DFT results

We ran r2SCAN on the 11 O atoms (those within 4 Å of the defect) at an O vacancy (charge +2; the missing O was bonded to 1 In and 2 Ga; nearest metals In at 2.3 Å, Ga at 2.5 Å, Zn at 2.9 Å, Ga at 3.1 Å and Ga at 3.5 Å) in low-density amorphous structure of InGaZnO4 at 5.53 grams per cubic centimetre (remark: not checked against measurements; a learned potential made the glass; without the cell's charged background, about 0.2 eV higher per unit of positive charge) and found that its mean initial-state O 1s core-level shift (CLS) in binding energy vs. the same atoms without the defect is 0.13 eV.